Calculated properties

When ZnNiO2 (space group Cm, no. 8) is calculated with DFT-PBEsol (remark: not the ground state), the mean distance from the Ni site to its 4 nearest neighbours is 1.928 Å.